First-principles data

Ba3In2As3P (space group Cm); LDA (remark: doubtful: it includes the strain energy of another functional's geometry); ΔH_mix relative to Ba₃In₂As₄ (C2/m) and Ba₃In₂P₄ (C2/m) 11.79 meV per atom
LaY4In5 (space group P4/mmm), Hf substituting for Y (site 1 of 2), 1 in 16; r2SCAN+SOC; density of states within about 0.4 eV of the Fermi energy 0.585 states/eV per atom
In₆PAs₅ (space group R3, #146), Oᵢ⁰ center, calculated in a cell of 24 atoms; r2SCAN+D4; calculated largest energy gap near the Fermi level 0.380 eV; calculated E_LUMO − E_HOMO 0.380 eV
Sc₄H₁₁F (space group Cm, #8), Oᵢ⁰ center, calculated in a cell of 32 atoms; HSE06; calculated largest energy gap near the Fermi level 1.060 eV; calculated E_LUMO − E_HOMO 1.060 eV
FeZr₂Hf₄As₂ (space group Amm2, #38); PET-OMat-S (machine-learned potential); G_H 60.81 GPa; E_Hill 157.1 GPa; highest zone-center phonon frequency of the computed cell 230.7 1/cm; ΔH_mix relative to Zr₆FeAs₂ (P6̄2m) and Hf₆FeAs₂ (P6̄2m) 30.45 meV per atom; Poisson's ratio ν_H in the Hill approximation 0.292; isotropic aggregate V_P 4.399 km s⁻¹
Ir₄In₂EuGe₄ (100) surface (space group I4̄2m, #121), slab thickness = 10.4 Å; HSE06; density of states within about 0.2 eV of the Fermi energy 0.352 states/eV per atom; spin polarization ratio near the Fermi energy 18.62 %; maximum atom-resolved spin moment 6.999 Bohr magnetons
HgLiFrSe₂ (space group I4̄m2, #119), Bi_Se center, 1 out of 10; PBEsol; calculated largest energy gap near the Fermi level 0.221 eV; calculated E_LUMO − E_HOMO 0.221 eV
PbAgNaSe₂ (space group P2/c, #13); BEEF-vdW; calculated bandgap energy 1.12 eV
Ga₂In₅Sb₇ (space group I4̄m2, #119), Si_Sb center (site 3 of 4), 1 out of 14; r²SCAN; substitutional energy 1.22 eV
Ag₃Au (space group I4/mmm, #139), In_Au center, 1 out of 8; r2SCAN+SOC; density of states within about 0.4 eV of the Fermi energy 0.262 states/eV per atom
SnPt₂Sr₂ (space group P1̄, #2), Ca_Sr center, 1 out of 12; HSE12; density of states within about 0.4 eV of the Fermi energy 0.378 states/eV per atom
Pd2Si (space group P-62m); HSE06; bulk modulus B_0 197 GPa
Nb₃CN₂ (space group P2₁, #4); vdW-DF-cx (remark: doubtful: it includes the strain energy of another functional's geometry); heat of formation -1.26 eV per atom
Ga₂CuInO₄ (space group P6̄m2, #187); SevenNet-0 (machine-learned potential); elastic stiffness constant C44 19.26 GPa; Poisson's ratio ν_H in the Hill approximation 0.349; isotropic aggregate V_P 5.235 km s⁻¹; v_t (polycrystal) 2.524 km s⁻¹; Debye temperature derived from elastic moduli 362.5 K
MoTi₅ (110) surface (space group P1̄, #2), slab thickness = 7.9 Å; EAM (force field); surface energy σ 1.60 J/m^2
InZr₂Mg (space group P4/mmm, #123), Zn_In center, 1 out of 8; HSE06; density of states within about 0.4 eV of the Fermi energy 0.665 states/eV per atom